First-principles data

Crystal; Space group; Method; Result
Al2Fe3Ge3; P-1, triclinic; r²SCAN; bulk modulus B 105 GPa
NiPt; Cmcm; r²SCAN; "imaginary dielectric function ε_2 (interband only) at 0.5 eV 92; imaginary dielectric function ε_2 (interband only) at 0.75 eV 60; imaginary dielectric function ε_2 (interband only) at 1 eV 48; imaginary dielectric function ε_2 (interband only) at 1.25 eV 40; imaginary dielectric function ε_2 (interband only) at 1.5 eV 31; imaginary dielectric function ε_2 (interband only) at 2 eV 27"
CdCaSrF6; P-31c, trigonal; r²SCAN; "in-plane electron effective mass m*_ab 0.61 mₑ; electron mass parallel to the c-axis 0.64 mₑ"
PtY5S4; I4/mmm, tetragonal; r²SCAN; "plasma frequency ω_p 4.16 eV; r.m.s. Fermi speed 5.38 ×10⁵ m/s; product of electrical resistivity ρ and carrier mean free path λ 17.1 ×10⁻¹⁶ Ω m²; min. plasma freq. 3.29 eV; maximum plasma frequency 4.53 eV; product of resistivity and electron mean free path along the most favourable axis 15.1 ×10⁻¹⁶ Ω m²"
Zn3Ag2Ni; Cmmm, orthorhombic; r²SCAN; "imaginary dielectric function ε_2 (interband only) at 0.5 eV 31; imaginary dielectric function ε_2 (interband only) at 0.75 eV 25; imaginary dielectric function ε_2 (interband only) at 1 eV 12; imaginary dielectric function ε_2 (interband only) at 1.25 eV 7.5; imaginary dielectric function ε_2 (interband only) at 1.5 eV 6.5; imaginary dielectric function ε_2 (interband only) at 2 eV 7.4"
In6IrSr; P4/mmm, tetragonal; r²SCAN; "imaginary dielectric function ε_2 (interband only) at 0.5 eV 64; imaginary dielectric function ε_2 (interband only) at 0.75 eV 42; imaginary dielectric function ε_2 (interband only) at 1 eV 29; imaginary dielectric function ε_2 (interband only) at 1.25 eV 27; imaginary dielectric function ε_2 (interband only) at 1.5 eV 15; imaginary dielectric function ε_2 (interband only) at 2 eV 22"
ZnMnB; Cmcm, orthorhombic; r²SCAN; net spin moment 0.00 μ_B/atom
Al2Au4La3; C2/m, monoclinic; r²SCAN; "spectral width of the indefinite-permittivity range 0.00 eV; avg. Im ε_inter for λ from 800 to 2500 nm 42"
PdNi5Sc6; Cmmm, orthorhombic; r²SCAN; ΔH_f -0.53 eV per atom
Cr3Mo3Si2; R32, rhombohedral; r²SCAN; "nearest-neighbour bond length d(Mo–Cr) 2.36 Å; nearest-neighbour bond length d(Cr–Si) 2.58 Å"
RbKTl2Te2; P-3m1; r²SCAN+rVV10; average volume per atom 35.8 Å³/atom
RuAg2Br4F2; C2/m, monoclinic; r²SCAN+rVV10 shifted to the HSE06 gap; "RI at 589 nm (31° from the c axis) 2.43; principal refractive index at 589 nm (33° from a) 2.75; n_b(589 nm) 3.01"
Ti3CPN; P-3m1, trigonal; r²SCAN; "mean Bader charge on titanium atoms 1.68 e; mean Bader charge on carbon atoms -1.90 e; mean Bader charge on phosphorus atoms -1.31 e; mean Bader charge on nitrogen atoms -1.84 e"
AlRu3Y2; P63/mmc, hexagonal; r²SCAN; "EFG tensor eigenvalue V_zz for Al -2.00 ×10²¹ V/m²; Al-site field-gradient asymmetry parameter 0.00; magnitude of C_Q(Al) 7.09 MHz; highest-frequency Al NQR line 2.13 MHz"
olivine-type TmNaGeO4; -; r²SCAN; "electron effective mass along the a axis 0.42 mₑ; electron mass parallel to the c-axis 0.45 mₑ; electron mass parallel to the b-axis 0.46 mₑ"
K4SnSiSe6; P1; r²SCAN+rVV10 shifted to the HSE06 gap; "principal refractive index at 589 nm (17° from a) 2.13; RI at 589 nm (37° from the c axis) 2.27; refractive index at 589 nm in a direction 35° from the b axis 2.28"